| compound | case | theory | average bond length for the stretching mode [Å] | longitudinal interatomic force constant (Cartesian IFC) of the bond [eV/Å²] | weight of the assigned motion in the band [%] |
|---|---|---|---|---|---|
| α-cristobalite SiO2(101) with 4.9 single silanols per nm² | band of the Si-O stretch of O bonded to Hf and Si (mixed with the Hf-O stretch of O bonded to Hf and Si; one mode per cell) at the reacting site before the step O-HfCl3* + H2Se → O-HfCl2(SeH)* + HCl (earlier: HfCl4 binds at O-H and loses Cl as HCl), 1.6 nm² cell | r2SCAN+rVV10 | 1.620 | 23.5 | 54 |